orthorhombic MgBe₂Te₃ [Cmc2₁] was studied in DFT-HSE06, where its calculated min. direct gap equals 3.35 eV. orthorhombic CsLaTa₂O₇ [Pmc2₁] was studied in DFT-HSE06, where its calculated min. direct gap equals 4.15 eV, its calculated band-gap energy (incl. SOC) equals 4.15 eV, its crystallographic density Dx equals 7.13 g cm⁻³ and its ΔE vs. competing phases equals 3 meV atom⁻¹. scheelite-type HfSiO4 [I41/a] was studied in DFT-HSE06, where its calculated min. direct gap equals 6.89 eV. trigonal Ca₂AcPI₄ [P3m1] was studied in DFT-HSE06, where its calculated min. direct gap equals 2.92 eV and its calculated band-gap energy (incl. SOC) equals 2.71 eV. orthorhombic ZnIn₂SnN₄ [Pmn2₁] was studied in r²SCAN+rVV10, where its calculated min. direct gap equals 0.27 eV. Within DFT-HSE06, orthorhombic CuGaAlO₃(OH) [Pmn2₁] is found to have a calculated min. direct gap of 3.60 eV. Within DFT-HSE06, orthorhombic AlCrV₂O₆ [Ibca] is found to have a calculated min. direct gap of 2.82 eV, a crystallographic density Dx of 4.69 g cm⁻³ and a ΔE vs. competing phases of 15 meV atom⁻¹. Within DFT-HSE06, Sb2O5 [C2/m] is found to have a calculated min. direct gap of 2.26 eV, a calculated band-gap energy (incl. SOC) of 2.27 eV, a crystallographic density Dx of 6.38 g cm⁻³ and a ΔE vs. competing phases of 14 meV atom⁻¹. When Sb2O5 (C2/c) is measured, the density is 6.7 g/cm³. When Sb2O5 (phase not stated) is measured, the band gap is 3.0 eV (anodic passive film on the metal).